DFT results

Mg5AgZn2 (No. 140); PET-OMat-S (machine-learned potential); B0: 45 GPa
TiTcPtAl (No. 216), Ge_Al defect, 12.5% Ge substitution; HSE06 hybrid DFT; calculated largest gap near EF: 0.596 eV; calculated gap between the highest occupied and lowest unoccupied levels: 0.000 eV
(11-20)-oriented alpha-Zr2N2S surface, 3.6 Å thin film; TPSS; electron affinity: 3.69 eV
(100)-oriented UCuAs2 surface (No. 129), 7.8 Å thin film; HSE06 hybrid DFT; largest atomic spin magnetic moment: 1.969 Bohr magnetons
Y4Ni2SnGe4 (No. 2), Ga_Ge defect (8-fold site), 1-in-12 replacement; SevenNet-0 (machine-learned potential); substitution energy E_sub: 0.29 eV
Pd2S3 (No. 59), Va_Pd^0 defect, 30-atom simulation cell, Pd-rich chemical potentials; vdW-DF2 (remark: doubtful: it includes the strain energy of another functional's geometry); E_f: 0.61 eV
(010)-oriented Ca2CrNbO6 surface (No. 14), 8.2 Å thin film; GGA-PBEsol (remark: not the ground state); electron affinity: 3.78 eV
(001)-oriented RhNbO4 surface (No. 13), 12.8 Å thin film; r2SCAN+D3(BJ); surface energy γ: 1.85 J m-2